DFT results

According to PBE, Ga₂Al₂BP₅ (R3m) (uniaxial [112̄0] strain of -4.5%) has a hole effective mass m_h* harmonically averaged over directions of 0.294 m_0, a ΔE vs. the undeformed cell of 17.10 meV per atom and a uniaxial stress (+ tensile, − compressive) of -6.527 GPa.